HfSeHBr [R3m], sheet, 1 layer by rev-vdW-DF2 (remark: doubtful: it includes the strain energy of another functional's geometry) -> ΔH_f -1.20 eV per atom
cubic perovskite BaNbO3 [Pm-3m, No. 221], Zr_Nb, 25% Zr doping by TM -> N(E) within ~0.4 eV of E_F 0.256 states/eV per atom